First-principles data

PW91 gives WNb [Pm-3m, no. 221] (on the lattice of WMo) a DOS near EF (about ±0.2 eV) of 0.533 states/eV per atom and an average Fermi velocity of 8.960 10⁵ m/s.